Calculated properties

| Formula | Symmetry | System | Functional | Lowest Γ-point phonon frequency excluding acoustic modes (imaginary reported as negative) [cm^-1] |
|---|---|---|---|---|
| GeSi3 | P-4m2 | +3% (100) biaxial strain, out-of-plane dimension fixed | GGA-PBE | 131.4 |